Calculated properties

Calculations on Tb3CuO6 (P-1) with Meep, on r2SCAN+U with the gap of HSE06 yield a wire-grid extinction ratio at 193 nm of 4.2 dB and a wire-grid transmittance at 193 nm of 72 %.

With Meep, on r2SCAN+rVV10, we obtain for monoclinic Y5Se7 (C2/m) (gap: HSE06, wavelength: 193, period: 100, width: 30, height: 150) a wire-grid extinction ratio at 193 nm of 25.3 dB and a wire-grid transmittance at 193 nm of 28 %.

Calculations on erbium iron garnet (Er3Fe5O12) (gap: own, wavelength: 193, period: 100, width: 30, height: 150) with Meep, on r2SCAN yield a wire-grid extinction ratio at 193 nm of 19.7 dB and a wire-grid transmittance at 193 nm of 32 %.

With Meep, on r2SCAN, we obtain for L21 Ru2FeSi a wire-grid extinction ratio at 193 nm of 23.6 dB and a wire-grid transmittance at 193 nm of 28 %.